Simulation summary

formula	space group	system	functional	result
SnSi4C3Ge2	P3m1	neutral C-on-Ge antisite (site 1 of 2), 30-atom cell, from the pure elements	DFT-r2SCAN	formation energy -1.12 eV
tetragonal ordered BeSe$_{0.5}$Te$_{0.5}$	P$\bar{4}$m2	$\mathrm{Sb_{Se}}$, 1 in every 16 substituted	DFT-HSE06	lattice constant a 3.836 Å; lattice constant c 5.377 Å; mean distance from the doped site to its 4 nearest neighbours 2.441 Å; change in volume per atom 0.820 %